Computed values

Formula  Symmetry  Case  Theory  Remark  Result
NiBi2F8  C2/m  freestanding sheet, 2L  HISS  not the ground state  electron affinity 3.52 eV
SrPd2Al(11-20) slab  R-3m  thickness t = 8.7 Å  r²SCAN+rVV10  -  work function 3.63 eV
Ti2CoAl  R3m  -  r2SCAN  -  net moment 0.29 μB per atom
Y2NiN2  I4/mmm  -  EV93  -  calculated band gap 0.00 eV